Calculated properties

1. otherwise H-terminated Si(001)-2×1, band of the O-H stretch of OH bonded to Ge (one mode per cell) at the reacting site after the step H2O(g) → OH* + H* (at the two atoms of one dimer (bare Ge and bare Ge)), 2.4 nm² cell: rev-vdW-DF2 (remark: the product may have lower forms) harmonic wavenumber 3653 cm-1
2. α-quartz SiO2, C_{Si}–H_{i}, charge -1, C1 symmetry, local vibrational mode: the 3rd highest of 6, a bend or wag of H across its bond to C: PBEsol at r²SCAN's lattice harmonic wavenumber 1395 cm-1
3. β-Si3N4, Ge_{Si}–Si_{N}, charge +3, Cs symmetry, local vibrational mode: the 2nd highest of 4, mostly of atoms other than the defect's Si, in a phonon gap: r2SCAN meta-GGA (remark: its lab check passed, but had no case like this) harmonic wavenumber 797 cm-1, harmonic wavenumber (³⁰Si in place of ²⁸Si at the defect's Si) 796 cm-1